According to r2SCAN, In2Eu2Ca2N (#141) (remark: the magnetic order is undecided) has a largest atomic moment of 6.62 μB, a magnetisation of 0.00 T, a size of the spin polarisation at Fermi level of 0.00 % and a lead of parallel spins over the best other order of -3 meV per magnetic atom.

At the r2SCAN level, NiSb2O4 (P42/mbc) shows a largest atomic moment of 1.65 μB, a magnetisation of 0.00 T and a lead of parallel spins over the best other order of -11 meV per magnetic atom.